DFT results

crystal	space group	method	theoretical band gap Eg [eV]
Ge5S2Se6Te2	P3m1	HSE06	0.0